r²SCAN gives Al2In3Ti3 (P-62m, #189) a density of states at the Fermi energy of 0.63 per eV per atom.
r²SCAN gives CS2Sc6 (P21/c, #14) a distance between the nearest scandium and carbon atoms of 2.25 Å and a distance between the nearest scandium and sulfur atoms of 2.55 Å.